Within revPBE, a (110)-oriented surface of fluorite-type nickel disilicide (3.8 Å film) is found to have a work function φ of 4.24 eV. As measured, NiSi2 (Fm-3m) has a work function of 5.03 eV.

The (110) surface of Hf2Ta3C5 (I4/mmm) (4.5 Å film) was studied in GGA-PBE, where its work function φ equals 3.13 eV.

A (010)-oriented surface of Pd3 Rb2 Se4 (Fddd, orthorhombic) (5.5 Å film) was studied in GGA-PBEsol, where its work function φ equals 3.62 eV.

A slab cut parallel to the (10-10) plane of Au1 Cu1 Sb2 (about 11 Å thick, with In for the outermost Sb) was studied in GGA-PBE, where its work function φ equals 4.01 eV.

Within GGA-PBEsol, a (110)-oriented surface of Al1 Mo1 Ti2 (Fm-3m, cubic) (8.9 Å film) is found to have a work function φ of 4.46 eV.

A (110)-oriented surface of Ni2 Pt1 (I4/mmm, tetragonal) (5.6 Å film) was studied in GGA-PBEsol, where its work function φ equals 5.32 eV.

Within r²SCAN, a (100)-oriented surface of yttrium tetraboride (YB4) (P4/mbm, tetragonal) (3.5 Å film) is found to have a work function φ of 3.52 eV. In the lab, YB4 (phase not stated) shows a work function of 3.2 eV (1530 to 1890 K, Richardson value, powder cathode on Ta after conditioning, thermionic emission).

Within GGA-PBEsol, a (110)-oriented surface of Fe1 Ni2 Pt1 (Imma, orthorhombic) (6.3 Å film) is found to have a work function φ of 5.28 eV.